* SrPbSnO4 (#63): HSE06 E_f -1.9 eV per atom
* V2MoGe2 (#127): r2SCAN density of states within about 0.2 eV of the Fermi energy 0.803 states/eV per atom